First-principles data

Q: What does r²SCAN ΔSCF on r²SCAN+rVV10 geometries give for a surface O atom (bonded to 3 Hf, and to W of the adsorbate; 0.8 Å below the adsorbate-free surface's top heavy atom) beside the adsorbed product of the step WF6 → WF5* + F* on pristine monoclinic HfO2(-111) (coverage 0.76 per nm²) (remark: its lab check passed, but had no case like this; the product may have lower forms)?
A: The EB(O 1s) (adsorbate-free surface E_vac = 0, calibrated to one experimental line) is 536.58 eV, the O 1s binding energy shift relative to the substrate peak is 1.09 eV, the O 1s initial-state shift vs. the substrate line is 0.97 eV and the O 1s core-level shift from the substrate line (final-state part only) is 0.12 eV.

Q: What does r²SCAN ΔSCF on r²SCAN+rVV10 geometries give for a surface O atom (bonded to H and 2 Al, and to Ni of the adsorbate; donating 2 H bonds to O; 0.1 Å above the adsorbate-free surface's top heavy atom) beside the adsorbed product of the step Ni(CO)4 → Ni(CO)3* + CO on hydroxylated α-Al2O3(0001), with 15.3 bridging OH per nm² (coverage 0.73 per nm²) (remark: its lab check passed, but had no case like this; the product may have lower forms)?
A: The EB(O 1s) (adsorbate-free surface E_vac = 0, calibrated to one experimental line) is 535.82 eV, the O 1s binding energy shift relative to the substrate peak is 1.58 eV, the O 1s initial-state shift vs. the substrate line is 1.30 eV and the O 1s core-level shift from the substrate line (final-state part only) is 0.28 eV.

Q: What does HSE06 ΔSCF on r²SCAN+rVV10 geometries give for a surface O atom (bonded to Si, and to Si of the adsorbate; accepting an H bond from O; 0.2 Å above the adsorbate-free surface's top heavy atom) beside the adsorbed product of the step O-H* + Si2Cl6 → O-Si(SiCl3)Cl2* + HCl (SiCl3 = trichlorosilyl) on SiO2(0001) (α-quartz, 9.7 geminal silanols/nm²) (coverage 0.70 per nm²) (remark: its lab check passed, but had no case like this; the product may have lower forms)?
A: The EB(O 1s) (adsorbate-free surface E_vac = 0, calibrated to one experimental line) is 538.25 eV and the O 1s binding energy shift relative to the substrate peak is 0.26 eV.

Q: What does r²SCAN ΔSCF on r²SCAN+rVV10 geometries give for a surface O atom (bonded to 2 Zr, and to Ga of the adsorbate; level with the adsorbate-free surface's top heavy atom) beside intact adsorbed GaEt3 on pristine monoclinic ZrO2(-111) (coverage 0.75 per nm²) (remark: its lab check passed, but had no case like this)?
A: The EB(O 1s) (adsorbate-free surface E_vac = 0, calibrated to one experimental line) is 534.68 eV, the O 1s binding energy shift relative to the substrate peak is -0.47 eV, the O 1s initial-state shift vs. the substrate line is -0.62 eV and the O 1s core-level shift from the substrate line (final-state part only) is 0.15 eV.